compound & case & method & remark & stable charge state q for all Fermi levels in the 4H-SiC gap [e] \\
\hline
undercoordinated Si site (three C neighbors, one dangling bond) to which F has been added near the boundary between SiO$_2$ and 4H-SiC(1$\bar{1}$00) & 0.4 Å into the 4H-SiC from interface 2 & HSE06 & one site in one model; shallow levels aren't counted; a lower structure may be missing & 0.00 \\